DFT results

When defect chalcopyrite ZnGa₂Te₄ is calculated with r2SCAN+rVV10, the first-neighbor distance r(Ga–Te) is 2.63 Å and the first-neighbor distance r(Zn–Te) is 2.65 Å.
We ran r2SCAN meta-GGA on gallium dissolved at low concentration in tungsten silicide (W₅Si₃) (I4/mcm, tetragonal) (remark: it replaces Si) and found that its enthalpy of solution at saturation is 0.27 eV and its volume difference relative to the pure host is 2.1 Å³ per solute atom.
When the (10-11) surface of Y3Co11B4 (P6/mmm) (ending in YCo2B2 over Co) is calculated with r2SCAN meta-GGA, the work function φ is 4.01 eV.
When the (100) face of bismuth tantalum oxide (BiTaO₄) (Pnc2, orthorhombic) (outermost layer a half-occupied layer of Bi, subsurface O) is calculated with r2SCAN meta-GGA, the specific surface energy is 0.55 J/m^2.